At the DFT-r2SCAN level, Sc$_{2}$ZrPdPt$_{2}$ (C2/c) (remark: doubtful: the cell and its end members may not have kept one structure) shows an enthalpy of mixing ΔH$_{mix}$ from the Immm end members Sc$_{2}$ZrPt$_{3}$ and Sc$_{2}$ZrPd$_{3}$ of 1.240 meV atom⁻¹.
At the DFT (LDA) level, Sc$_{2}$ZrPd$_{2}$Pt (Immm) (remark: doubtful: it includes the strain energy of another functional's geometry) shows an enthalpy of mixing ΔH$_{mix}$ from the Immm end members Sc$_{2}$ZrPt$_{3}$ and Sc$_{2}$ZrPd$_{3}$ of 10.63 meV atom⁻¹.